DFT results

crystal; space group; system; theory; remark; result
MgZnGe₂O₆; R3, no. 146; -; GGA-PBE; -; harmonic average of the effective mass of holes over crystal directions 2.029 mₑ
Cu₂AlGaS₄; I4̄, no. 82; (001) plane strained biaxially by -1%; GGA-PBE; -; "harmonic average of the effective mass of holes over crystal directions 0.529 mₑ; total energy per atom referenced to zero strain 1.118 meV per atom; average in-plane stress (tensile positive) -0.962 GPa"
BiFe₂AlO₆; R3, no. 146; -; PBEsol+U; doubtful; harmonic average of the effective mass of holes over crystal directions 4.828 mₑ
AgNO2; Imm2; -; rev-vdW-DF2; -; harmonic average of the effective mass of holes over crystal directions 1.626 mₑ
Sc₂LuAlO₆; P6̄m2, no. 187; under 6 GPa; r²SCAN; -; harmonic average of the effective mass of holes over crystal directions 1.466 mₑ
HfZrTi2O8; Cm; +2.25% shear strain between [010] and [100]; GGA-PBEsol; doubtful; harmonic average of the effective mass of holes over crystal directions 4.439 mₑ
HgAsNI₂; Amm2, no. 38; -; r²SCAN; -; harmonic average of the effective mass of holes over crystal directions 0.769 mₑ
Hg2ZnTe3; C2; -; r2SCAN+D3(BJ); doubtful; harmonic average of the effective mass of holes over crystal directions 0.529 mₑ
MgPb₂S₂Se; Immm, no. 71; -; revPBE; -; harmonic average of the effective mass of holes over crystal directions 0.257 mₑ
CaPbTi₂O₆; P4mm, no. 99; -; GLLB-SC; doubtful; harmonic average of the effective mass of holes over crystal directions 0.934 mₑ
Ba₃Al₂TiO₈; Cm, no. 8; -; GGA-PBEsol; doubtful; harmonic average of the effective mass of holes over crystal directions 3.135 mₑ
LaBiAl₂O₆; R32, no. 155; [11̄00], [0001] shear strain component = +2.25%; WC; doubtful: the cells may differ in a second way, such as a distortion that only some of them made, so their differences needn't come from the stated change; "harmonic average of the effective mass of holes over crystal directions 1.287 mₑ; total energy per atom referenced to zero strain 1.337 meV per atom; shear component of the stress tensor 2.082 GPa"